Simulation summary

1. near-interface Ge vacancy in a pseudomorphic Si₀.₇₅Ge₀.₂₅/Si(001) heterostructure, 3.4 Å into the Si0.75Ge0.25 from interface 1, at a site bonded to 2 Ge + 2 Si: DFT-r2SCAN (remark: one site in one model; shallow levels aren't counted; includes a wider rearrangement of the stack) stable defect charge at EF − EV = 0, with EV that of Si₀.₇₅Ge₀.₂₅ 0.00 e, stable charge state for the Fermi level at the Si₀.₇₅Ge₀.₂₅ conduction band minimum -2 e
2. a Si vacancy near the interface of SiO2 on Si0.75Ge0.25(001) strained to Si, 8.9 Å into the Si0.75Ge0.25 from interface 2, at a site bonded to 1 Ge + 3 Si: DFT-r2SCAN (remark: one site in one model; shallow levels aren't counted; a nearby site is lower; a lower state of another sort isn't counted) stable defect charge at EF − EV = 0, with EV that of Si₀.₇₅Ge₀.₂₅ 0.00 e, stable charge state for the Fermi level at the Si₀.₇₅Ge₀.₂₅ conduction band minimum -2 e
3. H interstitial near the interface between HfO₂/SiO₂ and Si₀.₇₅Ge₀.₂₅(001) strained to Si, 0.4 Å into the Si0.75Ge0.25 from interface 4, the lower (001) face of Si0.75Ge0.25 against SiO2, bonded to 2 Si at charge +1, bonded to 1 Si at charge -1: HISS (remark: one site in one model; shallow levels aren't counted) stable defect charge at EF − EV = 0, with EV that of Si₀.₇₅Ge₀.₂₅ 1 e, stable charge state for the Fermi level at the Si₀.₇₅Ge₀.₂₅ conduction band minimum -1 e